Calculations on TaGe (P3m1) with GGA-PBEsol (remark: doubtful) yield a ⟨d$_{NN}$⟩ of 2.621 angstrom and a cell parameter along the c axis of 15.05 angstrom.
With r²SCAN, we obtain for gamma-iron disilicide (biaxially strained by +1% in the (111) plane, cell otherwise fixed) a ⟨d$_{NN}$⟩ of 2.327 angstrom, a shortest bond length from Fe to its first coordination sphere of 2.327 angstrom and a distance from iron to the furthest atom in its first coordination sphere of 2.330 angstrom.
Calculations on ScIn$_2$N$_3$ (Cmc2$_1$) (fixed ScGa$_2$N$_3$ cell) with r²SCAN yield a ⟨d$_{NN}$⟩ of 1.982 angstrom and a mean In-site bond distance (CN = 4) of 2.021 angstrom.
Calculations on 2H-WSe2 (P63/mmc) (+4.5% biaxial strain in the (0001) plane, other dimensions held) with r²SCAN+rVV10 yield a ⟨d$_{NN}$⟩ of 2.565 angstrom, a shortest bond length from Se to its first coordination sphere of 2.565 angstrom and a distance from selenium to the furthest atom in its first coordination sphere of 2.565 angstrom.
With r²SCAN, we obtain for In2PdNi (P4/mmm) (+2.25% shear strain between [001] and [100]) a ⟨d$_{NN}$⟩ of 2.741 angstrom, a shortest bond length from Ni to its first coordination sphere of 2.741 angstrom and a distance from nickel to the furthest atom in its first coordination sphere of 2.800 angstrom.
Calculations on AlAsO$_4$ (aluminum arsenate) (I-4) (fixed AlPO$_4$ cell) with r²SCAN yield a ⟨d$_{NN}$⟩ of 1.692 angstrom and a mean As-site bond distance (CN = 4) of 1.682 angstrom.
With r²SCAN, we obtain for FeSeS (Pmn2$_1$) (sheared by +2.25% between the [010] and [001] axes) a ⟨d$_{NN}$⟩ of 2.269 angstrom, a shortest bond length from S to its first coordination sphere of 2.212 angstrom and a distance from sulfur to the furthest atom in its first coordination sphere of 2.403 angstrom.
Calculations on Hf5Pd3 (P4/mmm) (on the lattice of Hf5Ni3) with r²SCAN yield a ⟨d$_{NN}$⟩ of 2.790 angstrom and a mean first-shell distance at the Pd site of 2.910 angstrom.
With GGA-PBEsol, we obtain for Sn5SSeTe3 (Cm, monoclinic) (in the unit cell of Ge5SSeTe3) a ⟨d$_{NN}$⟩ of 2.847 angstrom and a mean first-shell distance at the Sn site of 2.891 angstrom.
Calculations on MoRuCu (I4mm) (fixed TaRuCu cell) with r²SCAN yield a ⟨d$_{NN}$⟩ of 2.657 angstrom and a mean Mo-site bond distance (CN = 10) of 2.689 angstrom.
Calculations on ordered Ga$_{0.25}$Al$_{0.75}$As$_{0.75}$Sb$_{0.25}$ (Cm) (biaxially strained by -1.5% in the (100) plane, cell otherwise fixed) with HSE yield a ⟨d$_{NN}$⟩ of 2.459 angstrom, a shortest bond length from Al to its first coordination sphere of 2.440 angstrom and a distance from aluminum to the furthest atom in its first coordination sphere of 2.629 angstrom.
With r²SCAN, we obtain for Ag$_2$AuGaF$_6$ (C2/m) (remark: doubtful: two programs disagree under PBEsol) a ⟨d$_{NN}$⟩ of 1.989 angstrom.
Calculations on Zn$_5$Pb (R32) (fixed Ni$_5$Pb cell) with GGA-PBEsol yield a ⟨d$_{NN}$⟩ of 2.487 angstrom and a mean Zn-site bond distance (CN = 12) of 2.587 angstrom.
With r²SCAN+D3(BJ), we obtain for tetradymite-type Bi$_2$Se$_2$Te (sheared by +2.4% between the [1-100] and [11-20] axes) a ⟨d$_{NN}$⟩ of 2.929 angstrom, a shortest bond length from Bi to its first coordination sphere of 2.855 angstrom and a distance from bismuth to the furthest atom in its first coordination sphere of 3.237 angstrom.
Calculations on SrCaPtCu (F-43m) (fixed SrCaPtAu cell) with r²SCAN yield a ⟨d$_{NN}$⟩ of 3.152 angstrom and a mean Cu-site bond distance (CN = 8) of 3.152 angstrom.
With r²SCAN, we obtain for WCu2 (I4/mmm) (on the lattice of TaCu2) a ⟨d$_{NN}$⟩ of 2.595 angstrom and a mean W-site bond distance (CN = 12) of 2.727 angstrom.
With r²SCAN, we obtain for IrGa2 (Fm-3m) a ⟨d$_{NN}$⟩ of 2.545 angstrom, a unit cell dimension a of 5.878 angstrom and a mean Ga-site bond distance (CN = 4) of 2.545 angstrom.
Calculations on ordered Hf$_{0.5}$Ti$_{0.5}$O$_2$ (I4$_1$md) (+3.6% strain along [001], no Poisson relaxation) with HSE yield a ⟨d$_{NN}$⟩ of 1.991 angstrom, a shortest bond length from O to its first coordination sphere of 1.938 angstrom and a distance from oxygen to the furthest atom in its first coordination sphere of 2.132 angstrom.
With r²SCAN, we obtain for Y4P3Sb (Cmmm) (on the lattice of Y4As3Sb) a ⟨d$_{NN}$⟩ of 2.920 angstrom and a mean P-site bond distance (CN = 6) of 2.935 angstrom.
Calculations on HgS (mercury sulfide) (P6$_3$mc) (fixed HgSe cell) with GGA-PBEsol yield a ⟨d$_{NN}$⟩ of 2.649 angstrom and a mean S-site bond distance (CN = 4) of 2.657 angstrom.
With r²SCAN, we obtain for CaCdOS (P63mc) (on the lattice of CaCdOSe) a ⟨d$_{NN}$⟩ of 2.319 angstrom and a mean S-site bond distance (CN = 3) of 2.579 angstrom.
With r²SCAN, we obtain for mazorite (Ba$_3$P$_2$O$_8$) (sheared by +6.75% between the [1-100] and [11-20] axes) a ⟨d$_{NN}$⟩ of 1.805 angstrom, a shortest bond length from P to its first coordination sphere of 1.536 angstrom and a distance from phosphorus to the furthest atom in its first coordination sphere of 1.555 angstrom.
Calculations on Sr$_2$SCl$_2$ (R-3m) (fixed Sr$_2$SBr$_2$ cell) with HSE06+D3 yield a ⟨d$_{NN}$⟩ of 2.933 angstrom and a mean Cl-site bond distance (CN = 3) of 2.900 angstrom.
Calculations on CaCu5 (F-43m) (on the lattice of LaCu5) with r²SCAN yield a ⟨d$_{NN}$⟩ of 2.653 angstrom and a mean Ca-site bond distance (CN = 16) of 2.996 angstrom.
With r²SCAN, we obtain for CsBiS2 (R3m) (on the lattice of TlBiS2) a ⟨d$_{NN}$⟩ of 2.920 angstrom and a mean Cs-site bond distance (CN = 6) of 3.304 angstrom.
With r²SCAN, we obtain for RbZnP (P-6m2) (fixed KZnP cell) a ⟨d$_{NN}$⟩ of 2.714 angstrom and a mean Rb-site bond distance (CN = 12) of 3.467 angstrom.
Calculations on Ba$_2$La$_2$O$_5$ (C2/m) (fixed Ba$_2$Y$_2$O$_5$ cell) with GGA-PBEsol yield a ⟨d$_{NN}$⟩ of 2.350 angstrom and a mean La-site bond distance (CN = 6) of 2.345 angstrom.
Calculations on Ta$_2$Si$_3$C$_5$ (P3m1) (-2.25% strain along [0001], no Poisson relaxation) with r²SCAN yield a ⟨d$_{NN}$⟩ of 1.919 angstrom, a shortest bond length from Si to its first coordination sphere of 1.868 angstrom and a distance from silicon to the furthest atom in its first coordination sphere of 1.939 angstrom.
Calculations on Lu$_2$ZrRh (P4/mmm) (fixed Hf$_2$ZrRh cell) with r²SCAN yield a ⟨d$_{NN}$⟩ of 2.884 angstrom and a mean Lu-site bond distance (CN = 13) of 3.076 angstrom.
Calculations on Bi$_2$O$_2$Te (bismuth oxytelluride) (I4/mmm) (+3% strain along [001], no Poisson relaxation) with r²SCAN yield a ⟨d$_{NN}$⟩ of 2.577 angstrom, a shortest bond length from Bi to its first coordination sphere of 2.349 angstrom and a distance from bismuth to the furthest atom in its first coordination sphere of 2.349 angstrom.
Calculations on ordered In$_{0.6}$Al$_{0.4}$P$_{0.4}$Sb$_{0.6}$ (R3m) (fixed In$_3$Al$_2$As$_2$Sb$_3$ cell) with r²SCAN yield a ⟨d$_{NN}$⟩ of 2.635 angstrom and a mean P-site bond distance (CN = 4) of 2.582 angstrom.
With r²SCAN, we obtain for c-boron phosphide (+2% strain along [110], no Poisson relaxation) a ⟨d$_{NN}$⟩ of 1.968 angstrom, a shortest bond length from B to its first coordination sphere of 1.968 angstrom and a distance from boron to the furthest atom in its first coordination sphere of 1.987 angstrom.